Simulation summary

formula, symmetry, system, functional, result
NbCo5, Cmmm, "(100) slab, 5.3 Å thick", GGA-PBEsol, γ_surf 3.04 J m⁻²
ScOsGe, P-62m, "Si_Ge center (next to 6 Os and 3 Sc), 1 in every 9 substituted", HSE, ΔE_sub -1.33 eV
Sc3IrGa5, P-62m, -, PET-MAD-S 1.6 (machine-learned potential), bulk elastic modulus 97 GPa
Mg4Au5Al, P4/mmm, "(101) slab, 12.7 Å thick", HISS, WF 3.87 eV